DFT results

monoclinic HgSbP (Cm, #8); rVV10; density of states within about 0.4 eV of the Fermi level: 0.182 states/eV per atom; highest zone-centre vibration of the computed cell: 324.3 cm⁻¹